Computed values

B$_{4}$C (No. 8), Fe$_{i}$, atoms exchanged with reservoirs of the pure elements; HSE06 (remark: a lower state may be missing; a hybrid suits this metal reservoir poorly; not checked against measurements); E$_{form}$ (E$_{F}$ at midgap): 3.71 eV; equilibrium charge state for a mid-gap Fermi level: 1 e; defect formation energy ΔH$_{D}$,q (q = +2, E$_{F}$ = E$_{V}$): 1.31 eV; defect formation energy ΔH$_{D}$,q (q = +1, E$_{F}$ = E$_{V}$): 1.81 eV; defect formation energy ΔH$_{D}$,q (q = 0, E$_{F}$ = E$_{V}$): 3.80 eV; defect formation energy ΔH$_{D}$,q (q = -1, E$_{F}$ = E$_{V}$): 6.81 eV
GaN (No. 216), As_N at the (111) intrinsic stacking fault, defect charge of 0; PBEsol on r2SCAN geometries (remark: not checked against measurements); E$_{seg}$ at the site nearest the fault plane, negative for binding: 0.074 eV; E$_{seg}$ at the most stable site near the fault, negative for binding: -0.011 eV
Nb + Os system (two neutral atoms in free space), lowest electronic state located, positive if the negative end points away from Os; scalar-relativistic r2SCAN; dipole moment with the atoms 1.4 Å apart: -1.14 D; dipole moment with the atoms 1.5 Å apart: -1.05 D; dipole moment with the atoms 1.6 Å apart: -0.97 D; dipole moment with the atoms 1.8 Å apart: -1.59 D; dipole moment with the atoms 2 Å apart: -2.05 D
aqueous cleavage of the Si-O bond of Si-OH at a corner of the cube Si8O12, whose other corners bear H (a cluster model of SiO2) by HF2⁻, 3 additional explicit water molecules, 1 M etchant, associative mechanism; PBE0-D3(BJ)/SMD//B3LYP-D4 (remark: this method missed its lab check); Gibbs free energy barrier at 25 °C (largest rise from the reactants or any preceding minimum): 63.7 kJ/mol; log10 of the pseudo-first-order Eyring rate constant per bond in s⁻¹ at 25 °C and 1 mol/L etchant: 1.6
reduced-density amorphous InGaZnO$_{4}$ (ρ = 5.24 g cm⁻³), O atom (bonded to 2 In and 1 Ga; 3.04 Å from the defect) at an O vacancy holding one H (charge -1; as H on metal; the missing O was bonded to 2 In and 1 Ga; nearest metals In at 1.6 Å, In at 2.0 Å, In at 2.9 Å, In at 3.5 Å and Ga at 3.5 Å); LAK on r2SCAN geometries (remark: such values missed their lab check; a learned potential made the glass; metals trap two of the electrons, and in HSE06 such forms are almost never as stable as charge +1); C_Q(¹⁷O): 3.41 MHz
Ruddlesden-Popper form of Sr$_{4}$Zr$_{3}$O$_{10}$, fully relaxed, space group P21/c, axes of the ideal Ruddlesden-Popper cell with a ≤ b; PBEsol (remark: the same calculation in r2SCAN+rVV10 missed its lab check; the Ruddlesden-Popper cell can't hold tilts that may lower it); a-axis soft-mode frequency: 120 cm^-1; polar soft-mode frequency ω$_{SM}$ along b: 120 cm^-1; polar soft-mode frequency ω$_{SM}$ along c: 149 cm^-1; relative contribution of the soft mode to the lattice dielectric constant along a: 0.12; fractional soft-mode contribution to ε$_{ion}$ along b: 0.12; fraction of the c-axis ionic permittivity due to the soft mode: 0.22
H interstitial in amorphous In-Ga-Zn-O (In:Ga:Zn = 1:1:2), average over sites; HSE06 (relaxed in HSE06) + transition-state theory with r2SCAN prefactors (remark: a learned potential made the glass; not checked against measurements; in r2SCAN it would probably ionise first at some sites); lg(k/s⁻¹) for the lowest-barrier H jump from metal to metal at 100 °C in charge state -1: 2.5; lg(k/s⁻¹) for the lowest-barrier H jump from metal to metal at 250 °C in charge state -1: 5.6; lg(k/s⁻¹) for the lowest-barrier H jump from metal to metal at 400 °C in charge state -1: 7.3
clean TiN(100), reaction H2 → H* + H* (on the surface's metal atoms), 1.16 nm² supercell; r2SCAN+rVV10; interatomic H–H distance at the TS for a bond that breaks: 1.40 Å; lower bound on the imaginary frequency of the transition state: 864 cm^-1; zero-point vibrational energy (ZPVE) correction to the transition-state energy vs separated reactants: -0.01 eV
O vacancy with added 2 F near the interface of amorphous HfO2 on monolayer WSe2, at a depth of 2.0 Å in amorphous HfO$_{2}$ from interface 1; HSE06+D3(BJ) (remark: one site in one model); integrated spin density in charge state 0: 0.00 Bohr magnetons
the gas-phase dissociation TaF5(thf) → TaF5 + THF, thf: tetrahydrofuran; r2SCAN-D4//ωB97X-D3(BJ) (remark: not checked against measurements); BDE(0 K): 1.26 eV
the gas-phase reaction Al(CH3)BrCl → AlBr + CH3Cl; r2SCAN-D4//PBE0-D3(BJ) (remark: not checked against measurements); molar enthalpy of reaction at 298 K: 312.6 kJ/mol
MoCl$_{4}$ adsorbed on the Mo (110) facet; r2SCAN+rVV10//rev-vdW-DF2 (remark: the same calculation in rev-vdW-DF2 missed its lab check on binding energies; some starts fell apart, so it may be short-lived); harmonic Gibbs free energy of adsorption at 10 Pa and 200 °C: -4.47 eV; harmonic Gibbs free energy of adsorption at 10 Pa and 300 °C: -4.18 eV; harmonic Gibbs free energy of adsorption at 10 Pa and 400 °C: -3.90 eV